Simulation summary

Formula; System; Theory; Remark; Nuclear quadrupole coupling constant C_Q of ¹⁷O [MHz]; Asymmetry parameter η of the electric field gradient tensor
amorphous-phase InGaZnO4; "O atom (bonded to 1 Ga and 3 Zn; to 1 Ga and 2 Zn without the defect; 3.26 Å from the defect) at an O vacancy holding one H (charge +1; as H on metal; the missing O was bonded to 1 In, 1 Ga and 2 Zn; nearest metals Ga at 1.9 Å, Zn at 2.3 Å, Zn at 2.4 Å, In at 2.5 Å and Zn at 3.2 Å)"; r²SCAN; "such values missed their lab check; a learned potential made the glass"; 2.26; 0.73